First-principles data

Q: What does DFT (PBEsol) give for Cd₄SSeTe₂ in Pm, #6 (-2.4% biaxial strain parallel to (001))?
A: The ΔE vs. the undeformed cell is 7.608 meV per atom and the average in-plane stress (tensile positive) is -1.560 GPa.